When a Ge dangling bond (backed by three O) with added F near the interface of nitrided GeO2 on Ge(001) (d_int = 5.1 Å (in a-GeO2, from interface #1)) is calculated with HSE06 (remark: one site in one model; the site was built around H, so may be tight; a lower structure may be missing; not checked against measurements), the binding energy (positive if bound) relative to interstitial F 5.2 Å into the amorphous GeO2 (Fermi level at the CBM of Ge) is 0.89 eV.
When the reaction CHCCHC* → CCHC* + CH* on Ni(111) is calculated with optB88-vdW//rev-vdW-DF2 (remark: not checked against measurements), the reaction energy (each species adsorbed separately) is 0.39 eV.
When the reaction O(surface) + 2 HF(g) → 2 F(surface) + H2O(g) on initially clean α-MoO3(010) surface with 1.5 O atoms per nm² each replaced by 2 F (cell area 1.29 nm²) is calculated with RPA@PBEsol//r²SCAN+rVV10 (remark: not checked against measurements; the slab may be too thin), the mean reaction energy (from zero up to this coverage) is 0.17 eV.
We ran LAK on single missing O atom in a stack of amorphous ZrO2 between two TiN(001) electrodes with 5.2 further O atoms per nm² (interface 1, a-ZrO2 side, 4.1 Å from the electrode's surface plane, site bonded to 3 Zr, 8.6×10¹³ /cm²) (remark: one site in one model; only metastable here; includes a wider rearrangement of the stack; not checked against measurements) and found that its formation energy at the electrode's Fermi level (against O2 molecules) is 4.73 eV, its scavenging energy to move this site's O into the electrode (negative if favourable) (on an inner site of the electrode's N, which is pushed towards the interface or into it) is 4.77 eV, its scavenging energy to move this site's O into the electrode (negative if favourable) (in a vacancy of N that the electrode already has) is 0.11 eV and its energy to move this site's O to the nearer interface (negative if favourable) is 3.75 eV.